Relaxed structures from a DFT study of the etch step *Al + *OH + HBr(g) → *Al-Br + H2O(g) (HBr turning OH into H2O) on hydroxylated α-Al2O3(0001), with 5.1 terminal OH and 5.1 bridging OH per nm²

They can include metastable forms, forms that only their symmetry keeps from distorting, and reference structures, such as a clean host or a free molecule. Many lattices were held, and may come from another functional. Learned potentials proposed many of the starting structures, and made any amorphous part.

A slab (56 Al, 1 Br, 27 H and 97 O atoms), relaxed in r2SCAN+rVV10 with the first 56 atoms held:
181
Lattice="12.5758 0 0 -6.2879 10.891 0 0 0 27.5" pbc="T T F"
H 12.078 0.426 6
H 7.579 1.984 6.002
H 3.086 3.545 6.004
H -1.402 5.098 6.001
H 6.686 6.653 6.001
H 2.189 8.203 6
H -2.3 9.76 6
O 7.993 1.371 6.608
O 3.509 2.935 6.607
O -0.982 4.489 6.608
O 7.103 6.043 6.608
O 2.608 7.594 6.608
O -1.886 9.149 6.608
O 6.199 10.703 6.608
H 1.772 1.181 8.071
H 9.855 2.739 8.071
H 5.36 4.297 8.069
H 0.868 5.855 8.068
H -3.622 7.409 8.069
H 4.464 8.963 8.069
H -0.028 10.52 8.068
Al 7.934 1.521 8.303
Al 3.443 3.078 8.303
Al -1.048 4.633 8.303
Al 7.036 6.189 8.303
Al 2.545 7.744 8.303
Al -1.947 9.3 8.302
Al 6.138 10.855 8.303
O 1.209 1.086 8.858
O 9.293 2.642 8.858
O 4.803 4.198 8.859
O 0.311 5.755 8.858
O -4.18 7.31 8.858
O 3.904 8.866 8.857
O -0.588 10.422 8.857
O 10.981 0.625 9.012
O 3.784 1.529 9.037
O 6.489 2.181 9.012
O -0.707 3.085 9.038
O 1.997 3.737 9.011
O 7.378 4.64 9.038
O -2.493 5.293 9.012
O 2.887 6.196 9.038
O 5.591 6.848 9.012
O -1.605 7.752 9.038
O 1.1 8.405 9.012
O 6.479 9.307 9.038
O -3.392 9.96 9.012
O 1.988 10.864 9.038
Al 5.336 1.127 9.858
Al 0.844 2.683 9.858
Al 8.929 4.239 9.858
Al 4.438 5.794 9.858
Al -0.054 7.351 9.858
Al -4.545 8.906 9.858
Al 3.539 10.462 9.858
Al 2.732 0.52 10.202
Al 10.817 2.076 10.201
Al 6.325 3.632 10.2
Al 1.833 5.188 10.2
Al -2.658 6.744 10.2
Al 5.426 8.3 10.201
Al 0.936 9.856 10.201
O 4.306 0.079 11.095
O 6.744 0.548 11.126
O 9.609 0.964 11.14
O -0.186 1.636 11.097
O 2.252 2.104 11.126
O 5.117 2.519 11.138
O 7.899 3.191 11.096
O 10.337 3.66 11.126
O 0.624 4.075 11.139
O 3.407 4.748 11.095
O 5.846 5.216 11.126
O 8.709 5.63 11.139
O -1.085 6.304 11.095
O 1.355 6.771 11.125
O 4.218 7.187 11.139
O 7 7.86 11.096
O -3.137 8.327 11.126
O -0.273 8.743 11.138
O 2.509 9.415 11.095
O 4.948 9.884 11.127
O -4.764 10.298 11.14
Al 7.17 6.229 11.95
Al 12.561 0.004 11.956
Al 8.069 1.559 11.952
Al 3.578 3.116 11.951
Al -0.914 4.673 11.951
Al 2.679 7.783 11.953
Al -1.812 9.339 11.953
Al 5.405 1.029 12.457
Al 0.913 2.587 12.458
Al 8.997 4.142 12.454
Al 4.505 5.7 12.456
Al 0.016 7.254 12.456
Al -4.477 8.811 12.457
Al 3.609 10.365 12.457
O 8.358 0.071 13.269
O 11.222 0.488 13.287
O 1.083 0.955 13.316
O 3.866 1.626 13.268
O 6.731 2.043 13.283
O 9.169 2.513 13.318
O -0.628 3.182 13.272
O 2.238 3.6 13.283
O 4.676 4.068 13.311
O 7.459 4.737 13.27
O -2.255 5.154 13.283
O 0.186 5.622 13.312
O 2.966 6.294 13.27
O 5.831 6.712 13.282
O 8.271 7.177 13.313
O -1.524 7.851 13.269
O 1.34 8.266 13.281
O 3.781 8.734 13.314
O 6.56 9.407 13.272
O -3.151 9.823 13.284
O -0.711 10.289 13.315
Al 2.658 0.514 14.214
Al 10.742 2.069 14.213
Al 6.246 3.626 14.207
Al 1.759 5.182 14.217
Al -2.73 6.74 14.21
Al 5.352 8.295 14.218
Al 0.862 9.847 14.216
Al 8.14 1.46 14.547
Al 3.646 3.021 14.546
Al -0.844 4.578 14.545
Al 7.234 6.135 14.542
Al 2.748 7.687 14.546
Al -1.742 9.244 14.549
Al -6.234 10.803 14.553
O 6.984 0.41 15.397
O 9.691 1.057 15.373
O 2.494 1.964 15.393
O 5.198 2.612 15.365
O -2.002 3.527 15.402
O 0.703 4.169 15.367
O 6.086 5.076 15.395
O 8.787 5.724 15.368
O 1.594 6.635 15.4
O 4.297 7.279 15.371
O -2.898 8.189 15.396
O -0.193 8.835 15.373
O 5.188 9.748 15.402
O -4.683 10.392 15.373
O -1.214 6.171 15.545
O 2.378 9.283 15.543
O -0.309 1.509 15.572
O 7.771 3.051 15.569
O 3.281 4.611 15.562
O 6.872 7.723 15.554
O -2.107 10.837 15.561
Al 5.54 1.069 16.11
Al 1.058 2.629 16.116
Al 9.122 4.176 16.089
Al 4.642 5.734 16.112
Al 0.146 7.287 16.111
Al -4.344 8.844 16.11
Al 3.739 10.398 16.113
H -1.753 6.071 16.35
H 1.837 9.18 16.346
H 11.695 1.419 16.355
H 7.202 2.939 16.352
H 2.732 4.496 16.359
H 6.327 7.613 16.354
H -2.664 10.733 16.352
O 5.49 1.243 17.801
O 1.07 2.829 17.803
O 4.607 5.894 17.805
O 0.038 7.41 17.803
O -4.417 8.977 17.804
O 3.626 10.498 17.804
H 5.954 0.68 18.421
H 1.491 2.23 18.42
Br 9.097 4.313 18.35
H 5.015 5.279 18.416
H 0.42 6.788 18.422
H -3.989 8.377 18.415
H 4.063 9.912 18.421

A slab (56 Al, 1 Br, 27 H and 97 O atoms), relaxed in r2SCAN+rVV10 with the first 56 atoms held:
181
Lattice="12.5758 0 0 -6.2879 10.891 0 0 0 27.5" pbc="T T F"
H 12.078 0.426 6
H 7.579 1.984 6.002
H 3.086 3.545 6.004
H -1.402 5.098 6.001
H 6.686 6.653 6.001
H 2.189 8.203 6
H -2.3 9.76 6
O 7.993 1.371 6.608
O 3.509 2.935 6.607
O -0.982 4.489 6.608
O 7.103 6.043 6.608
O 2.608 7.594 6.608
O -1.886 9.149 6.608
O 6.199 10.703 6.608
H 1.772 1.181 8.071
H 9.855 2.739 8.071
H 5.36 4.297 8.069
H 0.868 5.855 8.068
H -3.622 7.409 8.069
H 4.464 8.963 8.069
H -0.028 10.52 8.068
Al 7.934 1.521 8.303
Al 3.443 3.078 8.303
Al -1.048 4.633 8.303
Al 7.036 6.189 8.303
Al 2.545 7.744 8.303
Al -1.947 9.3 8.302
Al 6.138 10.855 8.303
O 1.209 1.086 8.858
O 9.293 2.642 8.858
O 4.803 4.198 8.859
O 0.311 5.755 8.858
O -4.18 7.31 8.858
O 3.904 8.866 8.857
O -0.588 10.422 8.857
O 10.981 0.625 9.012
O 3.784 1.529 9.037
O 6.489 2.181 9.012
O -0.707 3.085 9.038
O 1.997 3.737 9.011
O 7.378 4.64 9.038
O -2.493 5.293 9.012
O 2.887 6.196 9.038
O 5.591 6.848 9.012
O -1.605 7.752 9.038
O 1.1 8.405 9.012
O 6.479 9.307 9.038
O -3.392 9.96 9.012
O 1.988 10.864 9.038
Al 5.336 1.127 9.858
Al 0.844 2.683 9.858
Al 8.929 4.239 9.858
Al 4.438 5.794 9.858
Al -0.054 7.351 9.858
Al -4.545 8.906 9.858
Al 3.539 10.462 9.858
Al 2.734 0.521 10.206
Al 10.818 2.075 10.204
Al 6.323 3.63 10.199
Al 1.833 5.186 10.202
Al -2.656 6.746 10.198
Al 5.425 8.302 10.198
Al 0.931 9.858 10.199
O 4.302 0.079 11.094
O 6.744 0.554 11.119
O 9.609 0.966 11.143
O -0.185 1.635 11.107
O 2.248 2.103 11.128
O 5.117 2.524 11.136
O 7.9 3.192 11.098
O 10.337 3.656 11.127
O 0.624 4.072 11.141
O 3.406 4.748 11.098
O 5.845 5.22 11.125
O 8.709 5.632 11.139
O -1.085 6.3 11.094
O 1.356 6.769 11.125
O 4.217 7.189 11.141
O 6.996 7.863 11.096
O -3.138 8.326 11.122
O -0.273 8.736 11.128
O 2.509 9.418 11.093
O 4.952 9.886 11.132
O -4.768 10.298 11.14
Al -0.91 4.668 11.947
Al 7.17 6.231 11.938
Al 2.674 7.787 11.947
Al 12.569 0.008 11.964
Al 8.062 1.558 11.957
Al 3.576 3.109 11.959
Al -1.809 9.337 11.964
Al -4.472 8.822 12.447
Al 3.607 10.377 12.45
Al 5.393 1.03 12.46
Al 0.924 2.567 12.48
Al 8.992 4.137 12.452
Al 4.498 5.7 12.452
Al 0.013 7.257 12.451
O 8.361 0.081 13.265
O 11.22 0.49 13.292
O 3.86 1.649 13.259
O 6.729 2.048 13.285
O 9.163 2.519 13.336
O -0.629 3.176 13.288
O 2.232 3.61 13.292
O 4.671 4.082 13.314
O 7.451 4.735 13.267
O -2.255 5.146 13.276
O 0.185 5.623 13.313
O 2.967 6.3 13.278
O 5.83 6.721 13.285
O 8.267 7.187 13.313
O -1.517 7.856 13.265
O 1.343 8.264 13.278
O 3.772 8.742 13.306
O 6.568 9.407 13.288
O -3.173 9.806 13.294
O -0.689 10.269 13.254
O 1.105 0.943 13.358
Al 10.731 2.068 14.224
Al 6.226 3.618 14.208
Al 1.754 5.187 14.213
Al -2.712 6.742 14.175
Al 5.332 8.313 14.181
Al 0.853 9.858 14.188
Al 2.743 0.492 14.347
Al 3.641 3.024 14.548
Al -0.85 4.573 14.542
Al 7.225 6.132 14.517
Al 2.74 7.694 14.546
Al 8.118 1.458 14.565
Al -1.732 9.312 14.572
Al -6.238 10.82 14.553
O 8.778 5.741 15.335
O 6.956 0.4 15.38
O 9.682 1.059 15.388
O 2.485 2.001 15.425
O 5.189 2.614 15.364
O -2.017 3.538 15.43
O 0.695 4.186 15.384
O 6.091 5.08 15.393
O 1.598 6.639 15.416
O 4.309 7.296 15.367
O -2.854 8.16 15.392
O -0.174 8.833 15.368
O 5.183 9.746 15.397
O -2.135 10.827 15.443
O -1.219 6.161 15.519
O 2.38 9.288 15.538
O -4.743 10.409 15.478
O -0.332 1.523 15.569
O 7.771 3.039 15.631
O 3.284 4.63 15.57
O 6.896 7.72 15.603
Al -4.304 8.838 15.962
Al 5.42 0.99 16.06
Al 1.037 2.64 16.118
Al 9.095 4.205 16.068
Al 4.647 5.743 16.1
Al 0.129 7.281 16.091
Al 3.73 10.395 16.108
H 2.705 4.525 16.345
H -1.739 6.046 16.335
H 6.234 7.667 16.314
H 1.763 9.233 16.287
H 11.683 1.425 16.358
H 7.145 2.875 16.364
O 5.595 1.283 17.753
O 0.972 2.778 17.819
O 4.693 5.963 17.796
O -0.088 7.348 17.789
O -4.165 8.432 17.813
O 3.672 10.499 17.809
H -3.981 7.475 17.95
H 6.132 0.702 18.294
Br 9.122 4.792 18.312
H -3.475 8.909 18.3
H 1.505 2.24 18.403
H 5.074 5.305 18.38
H 0.262 6.684 18.384
H 3.959 9.797 18.393
